{"formula": "the aqueous cleavage of the In-O bond of In(OH)2(H2O)-OZn(OH)(H2O)2 (a cluster model of an oxide of In, Ga, Zn or Sn, such as IGZO or ITO) by HF2⁻", "case": "3 further explicit waters, etchant at 1 mol/L, an alternative to the lowest path found, a path on which the metal first binds the new group", "xc": "ωB97M-V/SMD//B3LYP-D4", "remark": "this method missed its lab check; the metal has fewer neighbors than in many solids, so may react far more easily than its film; the metal may hold too few waters; ωB97M-V's barriers on metals are below measured ones; forms with a further bridge, which can be much lower, were left out", "largest free energy barrier at 25 °C measured from the reactants or any preceding minimum [kJ mol⁻¹]": 35.1}